Calculated properties

Task: estimate the PET-OMat-S (machine-learned potential) result for VNbO₄ [Pmn2₁, orthorhombic] (uniaxial strain ∥ [010]: +0.75%).
Answer: energy relative to the unstrained cell 0.244 meV/atom and uniaxial stress, positive in tension 0.914 GPa

Q: What does rVV10 give for PbSeO3 [P21/m] (-0.8% biaxial strain in the (001) plane)?
A: The energy relative to the unstrained cell is 0.883 meV/atom and the mean in-plane stress, positive in tension is -1.075 GPa.